With HSE12s+SOC, we obtain for Sr2Ta2O7 (strontium tantalum oxide) in C2/m an electron effective mass of 0.56 m_0.
With rVV10, we obtain for PoBiBr in P3m1 an electron effective mass of 0.11 m_0.
Calculations on Cs2SnCl4Br2 in I4/mmm with GGA-PBEsol yield an electron effective mass of 0.47 m_0.
Calculations on Li2Sr2AsP in Pmc2_1 with GGA-PBEsol yield an electron effective mass of 0.47 m_0.
With LDA, we obtain for an atomically thin sheet of ZrSe2 (zirconium selenide) in P6_3mc (4-layer stack) (remark: doubtful: the gap is so narrow that the bands may be inverted) an electron effective mass of 0.37 m_0.
With LDA, we obtain for RbCdInCl6 (rubidium cadmium indium chloride) in P312 an electron effective mass of 0.55 m_0.
With r2SCAN+rVV10+SOC, we obtain for CsCuSe (cesium copper selenide) in Cmcm an electron effective mass of 0.39 m_0.
Calculations on CdGeO3 in R-3c with r²SCAN yield an electron effective mass of 0.21 m_0.